Simulation summary

crystal  symmetry  system  theory  remark  ¹¹⁵In isotropic hyperfine constant [MHz]  ¹¹⁵In anisotropic HF coupling A_aniso (A∥ = A_iso + 2A_aniso) [MHz]
bixbyite In2O3  Ia-3  N on O's site next to interstitial F, charge -1, spin 1/2, about C1 symmetry, nucleus: In with 5 O at 2.14 to 2.29 Å and 1 N at 2.18 Å, 2.18 Å from the atom with the most spin  r2SCAN on HSE06 geometries  a lower, rearranged state exists; the isotropic part lacks core polarization  -164  -3.80
InGaZnO4  P2/m  Mn on Ga's site, Ga and Zn ordered in rows, charge +2, spin 1, about Cs symmetry, nucleus: In with 6 O at 2.13 to 2.28 Å, 3.61 Å from the atom with the most spin, mean of 2 alike  hybrid DFT (HSE06)  the isotropic part lacks core polarization  5.62  1.28